Calculated properties

Formula  Space group  Functional  Result
CaVAs2O7  P2_1/c  r2SCAN+U  electrons per atom (filled shells, V 3d) 3.0; band centre from the valence band top (filled shells, V 3d) -3.23 eV; electrons per atom (filled shells, As 4s) 0.9; band centre from the valence band top (filled shells, As 4s) -8.36 eV; electrons per atom (filled shells, As 4p) 1.4; band centre from the valence band top (filled shells, As 4p) -5.43 eV
La2Pd4Ge3P  P-4m2  DFT (r2SCAN)  electrons per atom (filled shells, La 5d) 2.1; band centre from the Fermi level (filled shells, La 5d) -2.64 eV; electrons per atom (filled shells, La 4f) 0.2; band centre from the Fermi level (filled shells, La 4f) -2.01 eV; electrons per atom (filled shells, Pd 4d) 9.2; band centre from the Fermi level (filled shells, Pd 4d) -3.68 eV
BaBiS2F  P4/nmm  r2SCAN+rVV10  electrons per atom (filled shells, Ba 5p) 5.9; band centre from the valence band top (filled shells, Ba 5p) -10.96 eV; electrons per atom (filled shells, Bi 6s) 1.9; band centre from the valence band top (filled shells, Bi 6s) -10.09 eV; electrons per atom (filled shells, Bi 6p) 2.0; band centre from the valence band top (filled shells, Bi 6p) -3.06 eV
Y2Sc3Sn2  C2/m  DFT (r2SCAN)  electrons per atom (filled shells, Sn 5p) 3.4; band centre from the Fermi level (filled shells, Sn 5p) -2.27 eV
SrCaSn6  P-6m2  DFT (r2SCAN)  electrons per atom (filled shells, Sn 5s) 1.7; band centre from the Fermi level (filled shells, Sn 5s) -6.84 eV; electrons per atom (filled shells, Sn 5p) 2.7; band centre from the Fermi level (filled shells, Sn 5p) -2.84 eV
ScZrPdPt  F-43m  DFT (r2SCAN)  electrons per atom (filled shells, Pt 5d) 8.9; band centre from the Fermi level (filled shells, Pt 5d) -4.10 eV
SrAgZn2Ge  Imm2  DFT (r2SCAN)  electrons per atom (filled shells, Ag 4d) 9.8; band centre from the Fermi level (filled shells, Ag 4d) -5.09 eV; electrons per atom (filled shells, Zn 3d) 10; band centre from the Fermi level (filled shells, Zn 3d) -7.40 eV; electrons per atom (filled shells, Ge 4s) 1.7; band centre from the Fermi level (filled shells, Ge 4s) -8.45 eV
La2IrPt  P-3m1  DFT (r2SCAN)  electrons per atom (filled shells, Pt 5d) 8.9; band centre from the Fermi level (filled shells, Pt 5d) -3.53 eV
RbCdGaF6  Imma  DFT (r2SCAN)  electrons per atom (filled shells, Rb 4p) 6.0; band centre from the valence band top (filled shells, Rb 4p) -7.03 eV; electrons per atom (filled shells, Cd 4d) 10; band centre from the valence band top (filled shells, Cd 4d) -4.84 eV; electrons per atom (filled shells, Ga 4s) 0.4; band centre from the valence band top (filled shells, Ga 4s) -5.52 eV
RhPtSb  F-43m  DFT (r2SCAN)  electrons per atom (filled shells, Sb 5p) 3.2; band centre from the Fermi level (filled shells, Sb 5p) -5.33 eV
La8In2Al  C2/m  DFT (r2SCAN)  electrons per atom (filled shells, La 5d) 2.2; band centre from the Fermi level (filled shells, La 5d) -1.16 eV; electrons per atom (filled shells, La 4f) 0.1; band centre from the Fermi level (filled shells, La 4f) -0.80 eV; electrons per atom (filled shells, In 5s) 1.1; band centre from the Fermi level (filled shells, In 5s) -5.38 eV
BaSr2Ti2O7  I4/mmm  DFT (r2SCAN)  electrons per atom (filled shells, Ba 5p) 5.9; band centre from the valence band top (filled shells, Ba 5p) -10.04 eV; electrons per atom (filled shells, Ti 3d) 2.0; band centre from the valence band top (filled shells, Ti 3d) -3.01 eV; electrons per atom (filled shells, O 2p) 5.1; band centre from the valence band top (filled shells, O 2p) -1.94 eV
K11Cd2Sb5  P-1  r2SCAN+rVV10  electrons per atom (filled shells, Sb 5p) 4.7; band centre from the valence band top (filled shells, Sb 5p) -0.64 eV
Cs12O3Cl5  P-62m  r2SCAN+rVV10  electrons per atom (filled shells, Cs 5p) 5.9; band centre from the Fermi level (filled shells, Cs 5p) -11.05 eV; electrons per atom (filled shells, O 2p) 5.4; band centre from the Fermi level (filled shells, O 2p) -2.54 eV; electrons per atom (filled shells, Cl 3p) 5.8; band centre from the Fermi level (filled shells, Cl 3p) -5.85 eV
Zr2GaN  R3m  DFT (r2SCAN)  electrons per atom (filled shells, N 2p) 4.0; band centre from the Fermi level (filled shells, N 2p) -5.25 eV
ZrPoS  P3m1  r2SCAN+rVV10  electrons per atom (filled shells, Zr 4d) 2.8; electrons per atom (filled shells, Po 6p) 4.2; band centre from the Fermi level (filled shells, Po 6p) -2.74 eV; electrons per atom (filled shells, S 3p) 4.6; band centre from the Fermi level (filled shells, S 3p) -4.32 eV